DFT results

Within PBE0-D3(BJ)//ωB97X-D3(BJ), the reaction GaO(OH)(g) + e⁻ → Ga(OH)⁺(g) + O⁻(g) + e⁻ (remark: not checked against measurements) is found to have a 0 K thermochemical limit for the reaction of 11.22 eV.

Within RPBE, LiTaO₃ (lithium tantalate) (space group R3c) (LiNbO₃-type phase, under pure shear stress on (0001) along [2-1-10]) (remark: the same calculation in r2SCAN missed its lab check) is found to have a τ_ideal (true shear stress, first peak) of 4.77 GPa.

Within r²SCAN-D4//ωB97X-D3(BJ), gaseous RhOI2 (name: diiodooxorhodium) (remark: not checked against measurements; probably a little low, as the bonds to iodine come out too short) is found to have an EA_v of 2.59 eV and an anion vertical detachment energy of 3.58 eV.

Within LDA, a SrTiO₃/CaZrO₃ superlattice (perovskite structure, (110) orientation) (1 and 1 cation planes in turn, stress-free, space group Ccc2, pseudocubic axes a ≤ b) (remark: not checked against measurements; the cell is polar, so this may be a frozen ferroelectric's response; omits the quantum motion that keeps real SrTiO3 non-polar) is found to have an ionic polarization calculated from formal charges of 27.4 μC cm⁻².

Within rev-vdW-DF2//r²SCAN+rVV10, the reaction O-H* + O-Hf(NMe2)3* → (O)2Hf(NMe2)2* + HNMe2 (later ligand exchange; following O-H* + Hf(NMe2)4 → O-Hf(NMe2)3* + HNMe2; the grafted Hf is bonded to two O of the surface) on hydroxylated (-111) surface of monoclinic ZrO₂, bearing 4.5 bridging OH groups per square nanometre (1.33 nm² slab cell) (remark: not checked against measurements; may be largely strain) is found to have a ΔE to the non-interacting products (reaction energy) of 0.99 eV, an energy change of reaction up to the adsorbed products of 0.07 eV and an energy cost of desorbing the gaseous product from the surface of 0.92 eV.

Within B2GP-PLYP-D3(BJ)//ωB97X-D3(BJ), the gas-phase dissociative electron attachment e⁻ + Ru(NMe2)3 → Ru(NMe2)2 + NMe2⁻ (remark: not checked against measurements) is found to have a 0 K thermochemical limit for the reaction of 2.72 eV.

Within ωB97M-V//ωB97X-D3(BJ), gaseous SiF2(OH)2 (name: difluorodihydroxysilane) is found to have an E(cation//cation) − E(cation//neutral) of -1.05 eV.

Within r²SCAN with a full core hole, an O atom (of a hydroxyl; neighbours Zn at 1.98 Å (which has 4 O), Zn at 2.05 Å (4 O), Zn at 2.21 Å (4 O); H at 0.969 Å; 0.97 Å from the defect) at interstitial H (charge +1; as a hydroxyl; nearest metals Zn at 2.4 Å, Zn at 2.4 Å, Zn at 2.5 Å, Zn at 2.9 Å and Zn at 2.9 Å) in amorphous In-Zn oxide (In:Zn = 1:3) (1 eV broadening, energy scale calibrated to ZnO's measured peak) (remark: such values missed their lab check; a learned potential made the glass) is found to have an O K-edge absorption threshold (taken at a cross-section of 0.25 Mb) of 533.44 eV, an O K-edge XAS centroid (528–548 eV) of 539.18 eV, an energy of the 1st of 2 peaks in the oxygen K-edge X-ray absorption spectrum of 536.0 eV and an absorption peak position E_peak at the O K edge (peak 2 of 2) of 539.7 eV.

Within HSE06 ΔSCF, a C atom (bonded to 1 H at 1.09 Å and 3 Si at 1.98 to 2.01 Å; 4.8 Å from the defect's centre; 0.5 Å into the amorphous SiO2 from the interface at the Si face (0001) of 4H-SiC) at interstitial H (charge -1; 5.3 Å into the amorphous SiO2 from the interface at the Si face (0001) of 4H-SiC) in a stack of nitrogen-containing SiO₂ on the ±(0001) surfaces of 4H-SiC (remark: atoms' shifts narrowly missed their lab check; one small model of the interface; atoms move off their sites) is found to have a C 1s CLS vs. the same atom with the defect absent of -0.27 eV.

Within ωB97M-V/SMD//B3LYP-D4, the breaking of the Si-Ge bond in a cluster model of SiGe, SiH(GeH₃)F-GeH₃, on reaction with HF in the aqueous phase (with 3 extra explicit water molecules and 1 M etchant, via an associative route) (remark: this method missed its lab check; the change with temperature is unreliable; ωB97M-V's barriers for Ge and SiGe are far above those from measured etch rates) is found to have a Gibbs free energy of activation ΔG‡ at 80 °C for the greatest climb from the reactants or any previously reached minimum of 88.1 kJ mol⁻¹ and a common logarithm of the transition-state theory (TST) rate per bond per second in 1 molar etchant at 80 °C of -0.2.

an O vacancy with added H near the interface of amorphous Al2O3 on amorphous In3GaZn2O8 (2.6 Å into the amorphous In3GaZn2O8 from interface 1) was studied in r2SCAN (remark: one site in one model; the defect moves or rebonds away from this site; a lower structure may be missing; the passivant doesn't stay bonded at the defect; includes a wider rearrangement of the stack; its depth differs with its charge; not checked against measurements), where its binding energy (positive if bound) relative to interstitial H 5.3 Å into the amorphous In₃GaZn₂O₈, Fermi level at the VBM of amorphous In₃GaZn₂O₈ equals -0.12 eV, its energy to release H to an interstitial site 5.3 Å into amorphous In₃GaZn₂O₈, Fermi level at mid-gap of amorphous In₃GaZn₂O₈ equals -0.12 eV and its Eb(H) referenced to H interstitial 5.3 Å inside a-In₃GaZn₂O₈, bound > 0, EF = EC of a-In₃GaZn₂O₈ equals -0.12 eV.

an O vacancy near the interface of amorphous SiO2 on amorphous InGaZnO4 (model 2) (6.6 Å into the amorphous InGaZnO4 from interface 1) was studied in HSE06 (remark: one site in one model; a metastable level; the glass itself may hold the carrier; a nearby site is lower; a lower state of another sort isn't counted; a lower structure may be missing; this method missed its lab check), where its Et − Ev (+2/+1), a-InGaZnO₄ equals 2.55 eV.

the gas-phase dissociation MoH2Cl⁺ (rearranged) → MoH2⁺ (rearranged) + Cl was studied in ωB97M-V//ωB97X-D3(BJ) (remark: not checked against measurements), where its 0 K dissociation energy equals 2.94 eV.

An O atom (bonded to 1 In and 3 Zn; 3.04 Å from the defect) at an O vacancy holding one H (charge +1; as H on metal; the missing O was bonded to 1 Ga and 3 Zn; nearest metals Zn at 1.8 Å, Zn at 1.9 Å, Zn at 2.6 Å, Ga at 3.0 Å and In at 3.4 Å) in amorphous InGaZnO4 was studied in r2SCAN (remark: such values missed their lab check; a learned potential made the glass), where its C_Q(¹⁷O) equals -2.02 MHz and its asymmetry ηQ of the quadrupole coupling tensor equals 0.40.

Within r²SCAN+rVV10, polar orthorhombic (Pca21) Hf0.5Zr0.5O2 with Be on 3.12% of the cation sites and compensating vacancies on 1.56% of the O sites (stress-free, one quasi-random Zr16Hf15BeO63 cell, uniform polarization reversal with oxygen crossing the cation planes, through Pbcm) (remark: not checked against measurements) is found to have a ΔEsw (switching barrier) of 143.0 meV per formula unit, an end-point energy difference of the switching path (final minus initial) at fixed dopant arrangement of 1.0 meV per formula unit and a Psp (half the switching charge along c) of 71.3 μC cm⁻².

amorphous indium gallium zinc oxide with In:Ga:Zn = 5:1:6 was studied in r2SCAN (remark: a learned potential made the glass), where its fraction of Zn atoms with coordination number 3 equals 2 %, its fraction of Zn atoms with coordination number 4 equals 75 %, its fraction of Zn atoms with coordination number 5 equals 23 % and its fraction of Zn atoms with coordination number 6 equals 0 %.

CdCl2-type cobalt chloride was studied in rev-vdW-DF2 (remark: not checked against measurements; open d shells are described poorly without a U), where its harmonic ΔG of formation from Co(s) + Cl₂(g) at 200 °C and 1 bar Cl₂ equals -0.453 eV/atom, its harmonic ΔG of formation from Co(s) + Cl₂(g) at 300 °C and 1 bar Cl₂ equals -0.404 eV/atom and its harmonic ΔG of formation from Co(s) + Cl₂(g) at 400 °C and 1 bar Cl₂ equals -0.356 eV/atom.

monoclinic (P21/c) HfO2 with Sc on 18.8% of the cation sites and compensating vacancies on 4.69% of the O sites (stress-free, one quasi-random Hf26Sc6O61 cell) was studied in HSE06 on r²SCAN+rVV10 geometries (remark: not checked against measurements; the polar phase is strongly distorted; a more distorted form of the stress-free polar phase is lower), where its energy relative to the polar orthorhombic Pca2_1 phase equals -71.4 meV per formula unit.

gaseous i-C3F7I (name: heptafluoro-2-iodopropane) was studied in binary-encounter-Bethe (BEB) theory on Hartree-Fock orbitals with an ωB97M-V threshold (remark: not checked against measurements), where its electron-impact ionization rate constant (Maxwellian EEDF, Te = 2 eV) equals 2.6e-16 m³/s, its electron-impact ionization rate constant (Maxwellian EEDF, Te = 3 eV) equals 2.1e-15 m³/s, its electron-impact ionization rate constant (Maxwellian EEDF, Te = 5 eV) equals 1.3e-14 m³/s and its electron-impact ionization rate constant (Maxwellian EEDF, Te = 10 eV) equals 7.5e-14 m³/s.

Y₂ReC₂ (space group Pnma) (DFT-r2SCAN optimised structure, b0 < a0 < c0) was studied in HSE06, where its ballistic conductance per unit area across the (111) plane equals 0.298 ×10¹⁵ S/m².

Cu on In's site in bixbyite In2O3 (space group Ia-3) (S6-symmetric In site, neutral, 2 unpaired electrons, 1e20 defects/cm³) was studied in PBEsol (partly with r²SCAN force constants) + T-matrix and Boltzmann transport (remark: the same calculation in r2SCAN missed its lab check; leaves out scattering by the defect's spin or reorientation), where its phonon thermal conductivity at room temperature with the defect's mass mismatch but unchanged force constants equals 12.5 W/m·K and its lattice thermal conductivity at room temperature with defect scattering from force-constant changes only equals 12.4 W/m·K.

The reaction O-H* + SiMe2Cl2 → O-SiMe2Cl* + HCl (SiMe2Cl2 = dichlorodimethylsilane) on a-Al₂O₃ (7.2 OH/nm²) (1.11 nm² surface unit cell, gas-phase pressure of 10 Pa) was studied in transition-state theory on r²SCAN+rVV10 (remark: this method missed its lab check on sticking probabilities; one patch of a glass that a learned potential made; the adsorbed product is no minimum; the slab has a lower form), where its log₁₀ of the net reaction rate per surface site (s⁻¹) at 150 °C, side reactions ignored equals 4.4, its log₁₀ of the net reaction rate per surface site (s⁻¹) at 250 °C, side reactions ignored equals 4.3, its log₁₀ of the net reaction rate per surface site (s⁻¹) at 350 °C, side reactions ignored equals 4.3 and its log₁₀ of the net reaction rate per surface site (s⁻¹) at 450 °C, side reactions ignored equals 4.2.

the gas-phase reaction Ru(cymene) + Si(OH)(NH2)3 → RuH(OSi(NH2)3)(cymene) (second reactant: a molecular model of a silanol on nitride; surface modeled: silicon nitride; cymene: p-cymene) was studied in transition-state theory with Eckart tunneling on ωB97M-V//ωB97X-D3(BJ) (ωB97X-V for some structures) (remark: not checked against measurements; another of the model's groups binds in the highest saddle, which may lie too low; needs a change of spin, so may be far slower; overstated, as the saddle lies below the reactants), where its log10(k∞/k_coll) at 100 °C on the singlet surface equals 0.0, its log10(k∞/k_coll) at 200 °C on the singlet surface equals -0.3, its log10(k∞/k_coll) at 300 °C on the singlet surface equals -1.4 and its log10(k∞/k_coll) at 400 °C on the singlet surface equals -2.5.

The reaction Al* + F* + Al(CH3)3(g) → Al(CH3)* + AlF(CH3)2(g) at a top Al atom (originally bonded to 5 F) on α-AlF₃ (11-20) surface (lateral cell area of 1.39 nm²) was studied in rev-vdW-DF2//r²SCAN+rVV10 (remark: not checked against measurements), where its reaction energy of the ligand uptake step equals -0.35 eV.